DFT (PBEsol) run on ordered Sn0.5Si2.5N4 (space group I-4, tetragonal) finished: B_0 = 235 GPa
DFT (PBEsol) run on Ta2Re (space group I4/mmm) finished: B_0 = 267 GPa
MACE-MPA-0 (machine-learned potential) run on CdScSbS (space group R3m, rhombohedral) finished: B_0 = 33 GPa
MACE-MPA-0 (machine-learned potential) run on intermetallic BaAuZn2Pb (space group I4mm, tetragonal), lattice parameters set to BaAuZn2Ge values finished: B_0 = 91 GPa
DFT (PBEsol) run on intermetallic TiAg3 (space group I4/mmm, tetragonal) finished: B_0 = 129 GPa
MACE-MPA-0 (machine-learned potential) run on intermetallic Hf4Mn2Fe3Co3 (space group C2/m, monoclinic) finished: B_0 = 159 GPa
DFT (PBEsol) run on CsKMgPb (space group P21/m) finished: B_0 = 11 GPa
DFT (PBEsol) run on Sc2InTe (scandium indium telluride) (space group P6_3/mmc, hexagonal) finished: B_0 = 65 GPa
DFT (r2SCAN) run on intermetallic TaIrCu4 (space group F-43m, cubic) finished: B_0 = 234 GPa
DFT (PBEsol) run on ordered In0.5Al2.5As2Bi (space group P3m1, trigonal) finished: B_0 = 56 GPa
DFT (r2SCAN) run on RbFeCl3 (rubidium iron chloride) (space group Pm-3m, cubic) finished: B_0 = 40 GPa
SevenNet-l3i5 (machine-learned potential) run on intermetallic CrRh4CuAl2 (space group P4/mmm, tetragonal) finished: B_0 = 214 GPa
vdW-DF3-opt1 run on pyrite-type GeO2 finished: B_0 = 260 GPa; vs measured: GeO2 (rutile type, P42/mnm): bulk modulus = 250 GPa
DFT (PBEsol) run on intermetallic Fe6Pt5Ni (space group Immm, orthorhombic) finished: B_0 = 230 GPa
DFT (PBEsol) run on intermetallic WRu2Zn (space group Fm-3m, cubic) finished: B_0 = 285 GPa
MACE-MPA-0 (machine-learned potential) run on intermetallic CaGa (space group Pnma, orthorhombic) finished: B_0 = 36 GPa
r²SCAN+D3(BJ) run on TaHf2S2Se4 (space group Cm, monoclinic) finished: B_0 = 38 GPa
DFT (PBEsol) run on Sr2YFeO6 (strontium yttrium iron oxide) (space group Fm-3m, cubic) finished: B_0 = 153 GPa
DFT (r2SCAN) run on ScAgAlSn (space group Pmmm) finished: B_0 = 86 GPa
DFT (r2SCAN) run on intermetallic ZrAl6 (space group Fm-3m, cubic) finished: B_0 = 91 GPa
DFT (PBEsol) run on CsGeBiI6 (space group P312) finished: B_0 = 9 GPa
MACE-MPA-0 (machine-learned potential) run on ordered Cd2Mn3Te0.5S1.5Se3 (space group Pm, monoclinic) finished: B_0 = 43 GPa
optB88-vdW run on 1T-TaS2 finished: B_0 = 50 GPa
hybrid DFT (HSE06) run on intermetallic TiNb2Pb (space group P4_2/mmc, tetragonal) (remark: doubtful: the cell is unstable against strain in DFT) finished: B_0 = 150 GPa